When the reaction Al(acac)* + 2 F* → Al vacancy + AlF2(acac)(g) at a top Al atom (originally bonded to 2 O and 2 F) on a-Al$_{2}$O$_{3}$ surface, F surface density 7.2 nm⁻² (1.11 nm² surface cell) is calculated with HSE06-D3(BJ)//r2SCAN+rVV10 (remark: not checked against measurements; one patch of a glass that a learned potential made; the surface is metastable, as it has a lower form), the desorption energy of the etch product is 2.78 eV.

When the reaction Al(CH3CN)* + 3 F* → Al vacancy + AlF3(CH3CN)(g) at a top Al atom (originally bonded to 5 F) on α-AlF3(01-12) at its fivefold site (1.92 nm² cell) is calculated with rev-vdW-DF2//r2SCAN+rVV10 (remark: not checked against measurements), the desorption energy of the etch product is 5.19 eV.